Computed values

HISS predicts that LiTaCoAl [F$\bar{4}$3m] has a calculated bandgap energy of 1.6 eV.

BEEF-vdW gives Ge$_5$C$_3$ [I$\bar{4}$2m] an E$_{form}$ of 0.5 eV per atom.

DFT (LDA) gives a (100)-oriented slab of Cr$_5$Mn (thickness ≈ 13 Å, indexed as {100} in the underlying cubic cell) (remark: doubtful: the run may have ended in a false, metastable or unconverged electronic or spin state) an electronic density of states near the Fermi level (within about 0.2 eV) of 1.396 states/eV per atom and a largest atomic spin magnetic moment of 0.000 μ_B.

PET-MAD-S 1.6 (machine-learned potential) predicts that neutral antisite Hg on the Se sublattice ($\mathrm{Hg_{Se}}$) in Hg$_4$SSe$_2$Te [I$\bar{4}$2m] (32 atoms per supercell, pure elements as reference) has an E$_f$ of 1.6 eV.

DFT-HSE06 predicts that a (10$\bar{1}$0)-oriented Sc$_2$Pt$_3$Sn surface [P$\bar{3}$m1] (8.0 Å thick) (remark: doubtful: it includes the strain energy of another functional's geometry) has a surface energy per unit area of 1.2 J/m^2.

BEEF-vdW gives a (101)-oriented Ta$_4$PtNi surface [P4/mcc] (7.8 Å thick) a vacuum work function of 4.5 eV.

PBEsol+SOC predicts that a substitutional As impurity at the Co site ($\mathrm{As_{Co}}$) in TaCo$_2$ [Fd$\bar{3}$m] (sublattice concentration 1/16) has an electronic density of states near the Fermi level (within about 0.4 eV) of 1.294 states/eV per atom, a net spin magnetic moment per cell of 0.010 μ_B and a largest atomic spin magnetic moment of 0.004 μ_B.

SevenNet-l3i5 (machine-learned potential) predicts that Rh4Cu3NiAl4 [Amm2] has a mean atomic volume of 16 Å³/atom.

PET-OMat-S+D3(BJ) (machine-learned potential) predicts that a neutral Al monovacancy ($\mathrm{V_{Al}}$) (next to 4 As) in Ga$_3$Al$_2$PAs$_4$ [P1] (30 atoms per supercell, pure elements as reference) has an E$_f$ of 3.6 eV.

SevenNet-0 (machine-learned potential) predicts that RbNaCdTeSe [Ama2] has an E$_{form}$ of -0.9 eV per atom.

DFT-r2SCAN predicts that a substitutional Ta impurity at the vanadium site ($\mathrm{Ta_{V}}$) (site 1 of 4) in TiV$_8$Mo$_3$ [P3m1] (sublattice concentration 1/24) has an electronic density of states near the Fermi level (within about 0.4 eV) of 0.738 states/eV per atom.

DFT-r2SCAN gives a substitutional Na impurity at the Al site ($\mathrm{Na_{Al}}$) in NiAs-type aluminium arsenide [P6$_3$/mmc] (sublattice concentration 1/18) an electronic density of states near the Fermi level (within about 0.4 eV) of 0.304 states/eV per atom.